With r²SCAN, we obtain for half-Heusler CuMgBi in F-43m (pressurized to 3 GPa) a lattice parameter a of 6.271 Å, a ρ_calc of 7.995 g/cm3 and an average nearest-neighbor distance of 2.715 Å. As measured, CuMgBi (cubic fluorite-like, F-43m) at ambient pressure has a = 6.256 Å.

Calculations on cubic ordered Sr0.5Ca0.5Sc2O4 in F-43m (+2.25% equibiaxial strain in (110)) with PET-OMat-S (machine-learned potential) yield a minimum optical phonon frequency ω_min at the Γ point (imaginary modes negative) of 139.1 cm-1.